DFT results

| Crystal | System | Method | Remark | O K-edge onset energy (σ = 0.25 Mb) [eV] | Center of gravity of the O K-edge absorption from 528 to 548 eV [eV] | Oxygen K-edge absorption peak energy (1st of 5 peaks) [eV] | O K-edge NEXAFS peak energy (2nd peak out of 5) [eV] | O K-edge XAS peak energy E_peak (3rd of 5) [eV] | O K-edge XAS peak position (4th of 5 peaks) [eV] |
|---|---|---|---|---|---|---|---|---|---|
| low-density amorphous structure of InGaZnO4 at 5.53 grams per cubic centimetre | O atom (neighbours Ga at 1.88 Å (which has 4 O), In at 2.04 Å (4 O), In at 2.07 Å (5 O); 2.35 Å from the defect) at an O vacancy (charge +2; the missing O was bonded to 2 In and 1 Ga; nearest metals In at 2.1 Å, In at 2.5 Å, Ga at 2.6 Å, Ga at 3.2 Å and Zn at 3.6 Å), 1 eV broadening applied, energy calibrant: measured ZnO peak | LAK with a full core hole on r2SCAN geometries | such values missed their lab check; a learned potential made the glass; includes a lasting rearrangement of the glass | 531.79 | 538.50 | 533.5 | 535.1 | 537.5 | 542.3 |